Simulation summary

According to GGA-PBEsol, the calcium fluoride CaF₂ (space group #136) has a lowest Γ-point phonon frequency excluding acoustic modes (imaginary reported as negative) of 41.37 1/cm, an isotropic average of the lattice thermal conductivity tensor at room temperature of 7.925 W/(m K), a lattice contribution to the thermal conductivity normal to the c axis at room temperature of 6.548 W/(m K), a c-axis lattice thermal conductivity at room temperature of 10.68 W/(m K) and a lattice thermal conductivity (κ_xx + κ_yy + κ_zz)/3 at room temperature with one isotope per element of 7.951 W/(m K). Experiment gives CaF2 (Fm-3m) a thermal conductivity of 9.7 W/(m K) (Kodak Irtran 3) and a thermal conductivity of 9.7 W/(m K). Experiment gives CaF2 (fluorite, Fm-3m) a thermal conductivity of 9.7 W/(m K) (300 K).
According to PET-MAD-S 1.6 (machine-learned potential), the potassium calcium magnesium fluoride K₂CaMgF₆ (space group #225) has a lowest Γ-point phonon frequency excluding acoustic modes (imaginary reported as negative) of -66.75 1/cm.